Co3GeO4 (I-42m) | r2SCAN+rVV10 | heat of formation -1.02 eV per atom
Au3TeF8 (C222) | r²SCAN (remark: doubtful: it includes the strain energy of another functional's geometry) | heat of formation -1.13 eV per atom